MgSrCu2 in P63/mmc, #194 / GGA-PBEsol / enthalpy of formation 0.0 eV atom⁻¹
BaPtZn2Si in I4mm, #107, on the lattice of BaPtZn2Ge / HSEsol / calculated energy gap 0.0 eV
Co3RuAl2 in P4mm, #99 / BEEF-vdW / magnetic moment per atom 0.8 μB/atom
Al4P2AsSb in P3m1, #156 / GFN1-xTB (tight binding) (remark: without LO-TO splitting) / ω_max(Γ) 416 cm-1